Calculated properties

[r2SCAN] Li4ThGe2 in P42/mnm: D_calc = 5.18 g cm⁻³, signed distance to the hull of all other phases (positive above) = 14 meV atom⁻¹, energy of cohesion = 3.39 eV per atom, DOS at E_F = 0.04 per eV per atom
[r2SCAN] MnAu in P4/mmm, (112) face: work function φ = 4.14 eV
[HSE06] ordered Ga0.25Al0.75P in P-43m: formation energy = -0.68 eV per atom
[r2SCAN with the coupling to phonons] NbRhSi in Pnma: Sommerfeld constant from r2SCAN with any spin-orbit coupling correction included = 1.52 mJ/(mol K²)
[r2SCAN's bands fitted to HSE06's (with spin-orbit coupling)] Cu2ZrSe3 in C2/m: band-gap energy of the bands employed, from HSE06 with spin-orbit coupling (SOC) = 0.95 eV
[r2SCAN] Au4(SO4)Te in P213: magnetization M = 0.00 μ_B/atom
[r2SCAN] Ta6Co16Si7 in Fm-3m: formation energy = -0.48 eV per atom
[r2SCAN] Sc2InO in Cmcm: formation energy = -1.89 eV per atom
[r2SCAN, with independent particles] Sr3Au4Sn4 in Immm: optical constant k of the film at 365 nm = 2.67, thin-film refractive index (n) at λ = 365 nm = 2.03
[HSE06 with independent particles] BaCa2(AsO4)2 in R-3, wavelength: 589: α_HSE06(589 nm) = 0 per μm, HSE06 high-frequency dielectric constant in the independent-particle approximation = 3.08, Abbe number ν_d calculated with HSE06 bands = 57.2
[r2SCAN+rVV10] InGeTe3 in R-3, (0001) surface: γ_surf = 0.14 J m-2
[HSE06] Zn3In2O6 in P1: cell volume per atom = 12.7 A^3/atom